compound; space group; system; method; remark; result
Cd₂Hg₂ZnSe₅; Cm; -0.75% isotropic strain within the (001) plane; Stillinger-Weber (force field); without LO-TO splitting; ω_max(Γ) 306 cm⁻¹
Zr₂HfC₂N; P3̄m1; -; PET-OMAD-S (machine-learned potential); -; frequency of the lowest Γ-point optical mode (negative values denote imaginary frequencies) 137.3 cm⁻¹
LiYSSe; R3m; -; LMBJ; -; conduction-band effective mass 0.53 m0
α-Bi₂SeO₅; -; -0.8% isotropic strain within the (100) plane; HSE06+D3(BJ); -; theoretical band gap 4.10 eV
GeSi₇; Cm; -; r²SCAN; without LO-TO splitting; ω_max(Γ) 510 cm⁻¹
Na₂Cd₂F₄BrCl; I4mm; -; PBEsol; -; "elastic constant C33 45.41 GPa; elastic constant C44 3.89 GPa; ν_H 0.374; aggregate compressional wave velocity V_P 3.355 km/s; transverse acoustic velocity v_T in polycrystalline form 1.505 km/s; θ_D from elastic constants 187.0 K"
Ti₃Ta₆Mo₂W; Immm; -; PBEsol; -; "density of electronic states g(E) within roughly 0.4 eV on either side of the Fermi level 1.160 states/eV per atom; VRH shear modulus G 73.37 GPa; polycrystalline Young's modulus (Hill) 195.4 GPa; highest Γ-point phonon frequency of the simulation cell 237.2 cm⁻¹; TiTa₂Mo–TiTa₂W mixing energy (Immm endmembers as reference) 0.390 meV per atom; ν_H 0.332"
Ti2W; I4/mmm; -; HISS; -; frequency of the lowest Γ-point optical mode (negative values denote imaginary frequencies) 144.3 cm⁻¹
CuGa3P2S2; P-4m2; -; HSE06; -; formation energy from the elements -0.61 eV/atom
MnFeZn₂; Fm3̄m; -; PBEsol; without LO-TO splitting; ω_max(Γ) 268 cm⁻¹
MoRu; P6̄m2; -; r²SCAN; -; "frequency of the lowest Γ-point optical mode (negative values denote imaginary frequencies) 131.8 cm⁻¹; phonon resistivity ρ_ph perpendicular to c at T = 300 K 17.07 micro-ohm cm; phonon-limited resistivity along the c axis at 300 K 19.62 micro-ohm cm; total EPC strength λ 0.804; electron mean free path at 300 K 4.034 nm"
CaMg₂S₃; P3̄m1; -; PBEsol; -; θ_D from elastic constants 517.1 K